Simulation summary

Within MS2, hexagonal ordered Ta<sub>0.5</sub>Nb<sub>1.5</sub>VN<sub>3</sub>(10-10) in P-62m (13.0 Å slab) is found to have a workfunction of 4.2 eV.
Within GGA-PBE, rhombohedral BeTiCTe(11-20) in R3m (8.4 Å slab) (remark: doubtful: the cells may differ in a second way, such as a distortion that only some of them made, so their differences needn't come from the stated change) is found to have a workfunction of 4.1 eV.
Within GGA-PBE, trigonal intermetallic AgNiSn<sub>2</sub>(10-10) in P-3m1 (7.2 Å slab) is found to have a workfunction of 4.1 eV.
A thin film exposing the (100) face of cobalt phosphide (CoP) (ca. 8 Å thick) was studied in WC, where its workfunction equals 4.9 eV.
Within GGA-PBEsol, rhombohedral NbBSi<sub>2</sub>(11-20) in R3m (4.7 Å slab) is found to have a workfunction of 4.4 eV.
Within GGA-PBE, face-centered cubic Ru(111) (15.4 Å slab) is found to have a workfunction of 4.9 eV. In the lab, Ru (hcp, P63/mmc) shows a work function of 4.71 eV (298 K).
A neutral Sb monovacancy in a sheet of BiSbSeTe<sub>2</sub> (calculated in a cell of 35 atoms) was studied in GGA-PBEsol (remark: doubtful), where its workfunction equals 5.4 eV.
Within GGA-PBEsol, a (110) film of RuTi (about 9 Å thick, with Ta for the outermost Ti) is found to have a workfunction of 4.8 eV.
Within GGA-PBEsol, orthorhombic ordered W<sub>0.25</sub>Mo<sub>0.75</sub>(010) in Cmmm (11.1 Å slab) is found to have a workfunction of 4.6 eV.
A thin film exposing the (100) face of hafnium oxide (HfO<sub>2</sub>) (thickness ≈ 7 Å, S substituted for the outermost O) was studied in r²SCAN, where its workfunction equals 4.1 eV.
orthorhombic intermetallic SrZrAg<sub>2</sub>Ga<sub>2</sub>(100) in Imm2 (6.4 Å slab) was studied in r²SCAN, where its workfunction equals 3.3 eV.
Within DFT-LDA, a 2D sheet of monoclinic Hf<sub>2</sub>ZrSe<sub>3</sub>Te<sub>3</sub> in Cm (1 layer thick) is found to have a workfunction of 5.2 eV.
Within r²SCAN, the (001) surface plane of cubic molybdenum silicide (MoSi) in P2<sub>1</sub>3 (7.3 Å slab) is found to have a workfunction of 4.2 eV.
The (100) surface of HfTiN in Pmn21 (4.7 Å film) was studied in PBE+rVV10L, where its workfunction equals 3.6 eV.
monoclinic intermetallic Ce<sub>2</sub>Cu<sub>3</sub>Zn(010) in Cm (8.8 Å slab) was studied in GGA-PBEsol, where its workfunction equals 3.6 eV.
The (101) surface plane of tetragonal copper oxide (CuO) in P4<sub>2</sub>/mmc (7.5 Å slab) was studied in DFT-LDA, where its workfunction equals 5.7 eV. Experiment gives CuO (C2/c) a work function of 5.34 eV (photoemission).
antifluorite Mg<sub>2</sub>Sn(110) in Fm-3m (11.9 Å slab) was studied in PBE+D3(BJ), where its workfunction equals 3.9 eV.
Within r²SCAN, trigonal intermetallic AlWRu(11-20) in P3m1 (5.7 Å slab) is found to have a workfunction of 4.3 eV.
The (100) surface of VMnSi4 in C2/m (7.5 Å film) was studied in GGA-PBEsol (remark: doubtful), where its workfunction equals 4.8 eV.
Within GGA-PBE, the (100) surface plane of orthorhombic nickel indium antimonide (Ni<sub>2</sub>InSb) in Pmn2<sub>1</sub> (3.8 Å slab) is found to have a workfunction of 4.3 eV.
Within rev-vdW-DF2, a sheet of MoSeTe in P63mc (4 layers) (remark: doubtful) is found to have a workfunction of 5.7 eV.
Within rev-vdW-DF2, a 2D sheet of 3R-NbS<sub>2</sub> in R3m (thickness of 2 layers) is found to have a workfunction of 6.3 eV.
A thin film exposing the (100) face of tungsten phosphide (WP) (thickness ≈ 11 Å, N substituted for the outermost P) was studied in DFT-LDA, where its workfunction equals 5.0 eV.
A 2D sheet of trigonal ordered Zr<sub>0.5</sub>Ti<sub>0.5</sub>Br in P3m1 (1 layer thick) was studied in DFT-LDA (remark: doubtful), where its workfunction equals 4.4 eV.